Simulation summary

The reaction [C4H10N]H* + Ru(EtCp)2 → [C4H10N]Ru(EtCp)* + EtCpH (Ru(EtCp)2 = bis(ethylcyclopentadienyl)ruthenium) at a full inhibitor layer of butylamine (bound by BuNH2 → C4H11N*; 1.7 per nm²) on amorphous Si₃N₄ with 4.3×10¹⁴ cm⁻² NH₂ and 4.3×10¹⁴ cm⁻² NH (slab cell with a surface area of 1.16 nm²) was studied in r2SCAN+rVV10 (remark: a spectator ligand has slipped on or left its metal; an unconfirmed saddle; one patch of a glass that a learned potential made; other bonds change too; the slab has a lower form), where its qB(reacting N, TS) from Bader charge analysis equals -1.11 e, its qB(reacting H, TS) from Bader charge analysis equals 0.00 e, its qB(reacting Ru, TS) from Bader charge analysis equals 0.88 e and its qB(reacting C, TS) from Bader charge analysis equals -0.07 e.

The reaction [C6H5N]H* + MoO2Cl2 → [C6H5N]MoO2Cl* + HCl at a full inhibitor layer of aniline (bound by aniline → C6H6N* + H*; 1.4 per nm²), less one molecule per cell, on dried amorphous SiO2, with strained, exposed Si and 1.4 free OH per nm² (1.45 nm² cell) was studied in r2SCAN+rVV10 (remark: one patch of a glass that a learned potential made; the slab has a lower form), where its qB(reacting N, TS) from Bader charge analysis equals -1.65 e, its qB(reacting H, TS) from Bader charge analysis equals 0.41 e, its qB(reacting Mo, TS) from Bader charge analysis equals 2.51 e and its qB(reacting Cl, TS) from Bader charge analysis equals -0.53 e.

The reaction Mo(NtBu)2(NMe2)2 → Mo(NtBu)(NMe2)2* + NtBu* (Mo(NtBu)2(NMe2)2 = bis(tert-butylimido)bis(dimethylamido)molybdenum) on bare Mo(110) surface (slab cell with a surface area of 1.54 nm²) was studied in r2SCAN+rVV10, where its qB(reacting N, TS) from Bader charge analysis equals -1.22 e.